{"formula": "InAs", "sg": "F-43m, No. 216", "case": "in compression along [110], other stresses relaxed", "xc": "r2SCAN", "true compressive stress (at 0.8% compressive strain) [GPa]": 0.63, "true compressive stress (at 2% compressive strain) [GPa]": 1.61, "true compressive stress (at 4% compressive strain) [GPa]": 3.37, "true compressive stress (at 6% compressive strain) [GPa]": 5.29, "true compressive stress (at 8% compressive strain) [GPa]": 7.30, "true compressive stress (at 10% compressive strain) [GPa]": 9.47}
{"formula": "Ru", "sg": "Fm-3m, No. 225", "case": "in compression along [100], other stresses relaxed", "xc": "PBEsol", "true compressive stress (at 0.8% compressive strain) [GPa]": 2.76, "true compressive stress (at 2% compressive strain) [GPa]": 7.05, "true compressive stress (at 4% compressive strain) [GPa]": 15.2, "true compressive stress (at 6% compressive strain) [GPa]": 24.3, "true compressive stress (at 8% compressive strain) [GPa]": 33.4}
{"formula": "AlAs", "sg": "F-43m, No. 216", "case": "in compression along [110], other stresses relaxed", "xc": "RPBE", "true compressive stress (at 0.8% compressive strain) [GPa]": 0.84, "true compressive stress (at 2% compressive strain) [GPa]": 2.14, "true compressive stress (at 4% compressive strain) [GPa]": 4.51, "true compressive stress (at 6% compressive strain) [GPa]": 7.08, "true compressive stress (at 8% compressive strain) [GPa]": 9.81, "true compressive stress (at 10% compressive strain) [GPa]": 12.9}